Calculated properties

Compound & Case & Theory & Remark & Lower limit on log10 of the uptake rate on Cl-terminated Si normalized to that on SiO$_{2}$ at 400 °C & Lower limit on log10 of the uptake rate on Cl-terminated Si normalized to that on SiO$_{2}$ at 500 °C & Lower limit on log10 of the uptake rate on Cl-terminated Si normalized to that on SiO$_{2}$ at 600 °C & High end of the range of log10(rate of uptake on Si with Cl termination / rate on SiO$_{2}$) at 400 °C & High end of the range of log10(rate of uptake on Si with Cl termination / rate on SiO$_{2}$) at 500 °C & High end of the range of log10(rate of uptake on Si with Cl termination / rate on SiO$_{2}$) at 600 °C \\
\hline
Si(100)-(2×1), with one Cl on each dimer atom versus amorphous SiO2 with 4.1 OH per nm² & initial uptake of BCl3 with no inhibitor, precursor at 10 Pa & transition-state theory on HSE06-D3(BJ)//r2SCAN+rVV10 (no better than guessing on published processes) & r2SCAN+rVV10 missed its lab check on sticking probabilities; first steps on ideal surfaces, not a film's selectivity; one patch of a glass that a learned potential made; the limits are for a further step that takes 1 s or no time; the slab has a lower form; this approach missed its lab check on selectivity & -28.7 & -26.6 & -24.9 & -24.8 & -21.7 & -19.3 \\